amorphous SiO2 with 4.1 OH per nm², band of the antisymmetric N-C stretch of CH3 bonded to N (mixed with the rock of CH3 bonded to N; one mode per cell) at the reacting site before the step O-H* + (O)2Hf(C5H5)(NMe2)* → (O)3Hf(C5H5)* + HNMe2 (earlier: HfCp(NMe2)3 binds at O-H and loses NMe2 as HNMe2, then the grafted group loses NMe2 as HNMe2 to another O-H), 1.5 nm² cell
functional: r2SCAN+rVV10
remark: such values missed their lab check in r2SCAN+rVV10; one small patch, and a learned potential made the glass
harmonic wavenumber: 1158 cm-1
harmonic wavenumber with D in place of H: 1150 cm-1